According to PBE, Pd4Au3Hg (Im-3m) has a ΔHf of -0.13 eV/atom.